Computed values

LC-ωPBE-D3(BJ)/SMD//B3LYP-D4 gives the aqueous cleavage of the Si-O bond of SiH2(SiH3)-OH (a cluster model of silicon) by HF with H3O⁺ (associative mechanism, 3 additional explicit waters, preformed etchant complex at 1 mol/L) (remark: this method missed its lab check; the change with temperature is unreliable) a log10 k (Eyring, per bond, k in s⁻¹, 80 °C, 1 M preassociated etchant) of 4.6.
LC-ωPBE-D3(BJ)/SMD//B3LYP-D4 predicts that the aqueous cleavage of the Ge-H bond of Ge(SiH3)3-H (a cluster model of SiGe) by HF2⁻ (3 further explicit waters, etchant at 1 mol/L, direct path with no adduct) (remark: this method missed its lab check; the change with temperature is unreliable; ωB97M-V's barriers for Ge and SiGe are far above those from measured etch rates) has a common logarithm of the transition-state theory (TST) rate per bond per second in 1 molar etchant at 80 °C of -10.4.
ωB97M-V/C-PCM//B3LYP-D4 gives Si–Si bond rupture on H₂O attack in aqueous medium (silicon represented by the cluster SiH2(OH)–SiF3) (pure water, 3 explicit water molecules added, via the associative pathway) (remark: this method missed its lab check; the change with temperature is unreliable) a log10 k (Eyring, per bond, k in s⁻¹, 80 °C, pure water) of 3.0 and a log10 k (Eyring, per bond, k in s⁻¹, 160 °C, pure water) of 3.4.
ωB97M-V/C-PCM//B3LYP-D4 predicts that the aqueous cleavage of the Si-O bond of Si(OCH3)2(CH2OC(O)(C(CH3)(=CH2)))-OCH3 by acid hydrolysis with H3O⁺ (3 further explicit waters, etchant at 1 mol/L, associative path) (remark: this method missed its lab check; the change with temperature is unreliable; probably too high, as the hydronium must stay beside the bond) has a common logarithm of the transition-state theory (TST) rate per bond per second in 1 molar etchant at 80 °C of 1.5 and a common logarithm of the transition-state theory (TST) rate per bond per second in 1 molar etchant at 160 °C of 1.7.
r²SCAN-D4/SMD//B3LYP-D4 predicts that the cleavage of the Si–N bond of the silicon nitride cluster model Si(NHSiH3)3-NH2 by H2SO4 in aqueous solution (associative mechanism, 3 additional explicit waters, preformed etchant complex at 1 mol/L) (remark: this method missed its lab check; the change with temperature is unreliable; ωB97M-V's Si-N barriers are far below those from measured etch rates) has a log10 k (Eyring, per bond, k in s⁻¹, 80 °C, 1 M preassociated etchant) of 9.0 and a log10 k (Eyring, per bond, k in s⁻¹, 160 °C, 1 M preassociated etchant) of 9.3.
r²SCAN-D4/SMD//B3LYP-D4 gives the aqueous cleavage of the Si-N bond of Si(NH2)3-NHSiF3 (a cluster model of silicon nitride) by acid hydrolysis with H3O⁺ (3 further explicit waters, etchant at 1 mol/L, associative path) (remark: this method missed its lab check; the change with temperature is unreliable; probably overstates the barrier, as another protonated group would leave first; ωB97M-V's Si-N barriers are far below those from measured etch rates) a common logarithm of the transition-state theory (TST) rate per bond per second in 1 molar etchant at 80 °C of -2.0 and a common logarithm of the transition-state theory (TST) rate per bond per second in 1 molar etchant at 160 °C of 0.6.
LC-ωPBE-D3(BJ)/SMD//B3LYP-D4 predicts that the aqueous InCl2(H2O)-AsH2 + H3PO4 reaction (In–As cleavage, InAs cluster model) (3 additional explicit water molecules, 1 M etchant, pathway in which the metal first binds the incoming group) (remark: this method missed its lab check; the change with temperature is unreliable; the metal has fewer neighbors than in many solids, so may react far more easily than its film; the metal may hold too few waters; ωB97M-V's barriers on metals are below measured ones) has a common logarithm of the transition-state theory (TST) rate per bond per second in 1 molar etchant at 80 °C of 5.0 and a common logarithm of the transition-state theory (TST) rate per bond per second in 1 molar etchant at 160 °C of 4.4.
LC-ωPBE-D3(BJ)/SMD//B3LYP-D4 gives the aqueous cleavage of the Si-O bond of Si(OH)F2-OSiH3 (a cluster model of SiO2) by F⁻ with NH4⁺ (3 further explicit waters, etchant at 1 mol/L, its parts already together, associative path) (remark: this method missed its lab check; the change with temperature is unreliable) a log10 k (Eyring, per bond, k in s⁻¹, 80 °C, 1 M preassociated etchant) of 4.2.
r²SCAN-D4/SMD//B3LYP-D4 gives the aqueous cleavage of the Si-Si bond of Si(SiH3)2(OH)-SiH3 (a cluster model of silicon) by HF (6 further explicit waters, etchant at 1 mol/L, associative path) (remark: this method missed its lab check; the change with temperature is unreliable) a common logarithm of the transition-state theory (TST) rate per bond per second in 1 molar etchant at 80 °C of -2.6.
PBE0-D3(BJ)/SMD//B3LYP-D4 predicts that NH3-assisted hydrolysis of the Zr–O bond in the ZrO2 cluster model Zr(OH)3-OZr(OH)3 in aqueous solution (reactants plus 3 explicit H2O, etchant conc. 1 M, hydrolysis route) (remark: this method missed its lab check; the change with temperature is unreliable; rough, as its top isn't a saddle; the metal has fewer neighbors than in many solids, so may react far more easily than its film; the metal may hold too few waters; ωB97M-V's barriers on metals are below measured ones; forms with a further bridge, which can be much lower, were left out) has a common logarithm of the transition-state theory (TST) rate per bond per second in 1 molar etchant at 80 °C of 7.2.
PBE0-D3(BJ)/SMD//B3LYP-D4 predicts that the aqueous cleavage of the Si-C bond of Si(OH)3-C2H5 (a cluster model of a low-k film, as made or after a plasma) by HF (3 further explicit waters, etchant at 1 mol/L, associative path) (remark: this method missed its lab check; the change with temperature is unreliable) has a common logarithm of the transition-state theory (TST) rate per bond per second in 1 molar etchant at 80 °C of -12.5.
r²SCAN-D4/SMD//B3LYP-D4 gives Ta–O bond cleavage in TaO(OH)2-OTaO(OH)2 (a cluster model of Ta2O5) by Cl⁻ in aqueous solution (3 additional explicit water molecules, 1 M etchant, pathway in which the metal first binds the incoming group) (remark: this method missed its lab check; the change with temperature is unreliable; the metal has fewer neighbors than in many solids, so may react far more easily than its film; the metal may hold too few waters; ωB97M-V's barriers on metals are below measured ones; forms with a further bridge, which can be much lower, were left out) a common logarithm of the transition-state theory (TST) rate per bond per second in 1 molar etchant at 80 °C of 3.5.
ωB97M-V/C-PCM//B3LYP-D4 gives Si(OH)F-Si bond cleavage on model Si(100) (edge of a Si10 cage, H caps, etchant: HF2⁻, solvent: water) (plus 3 explicit H2O, etchant conc. 1 M, proceeding associatively) (remark: this method missed its lab check; the change with temperature is unreliable) a common logarithm of the transition-state theory (TST) rate per bond per second in 1 molar etchant at 80 °C of 7.3.
r²SCAN-D4/SMD//B3LYP-D4 gives Si nitride Si-N bond cleavage by HF + H3O⁺ (Si(NHSiH3)(NH2)2-NHSiH3 cluster, water as solvent) (associative mechanism, 3 additional explicit waters, preformed etchant complex at 1 mol/L) (remark: this method missed its lab check; the change with temperature is unreliable; probably overstates the barrier, as another protonated group would leave first; ωB97M-V's Si-N barriers are far below those from measured etch rates) a log10 k (Eyring, per bond, k in s⁻¹, 80 °C, 1 M preassociated etchant) of 5.5.
ωB97M-V/C-PCM//B3LYP-D4 gives the aqueous cleavage of the B-N bond of B(OH)2-NHB(NH2)2 (a cluster model of boron nitride) by OH⁻ (plus 3 explicit H2O, etchant conc. 1 M, proceeding associatively) (remark: this method missed its lab check; the change with temperature is unreliable) a common logarithm of the transition-state theory (TST) rate per bond per second in 1 molar etchant at 80 °C of 2.0.
PBE0-D3(BJ)/SMD//B3LYP-D4 gives the aqueous cleavage of the Si-N bond of SiF3-NHSiH3 (a cluster model of silicon nitride) by water (helped by acetic acid) (plus 3 explicit H2O, etchant conc. 1 M, proceeding associatively) (remark: this method missed its lab check; the change with temperature is unreliable; ωB97M-V's Si-N barriers are far below those from measured etch rates) a common logarithm of the transition-state theory (TST) rate per bond per second in 1 molar etchant at 80 °C of 7.4.